Computed values

[r2SCAN (VASP)] O2 on bare Pt_ML/Ir(111): O2 dissociation barrier = 0.37 eV, O2 dissociative adsorption energy = -1.36 eV, work function before O2 arrives = 5.60 eV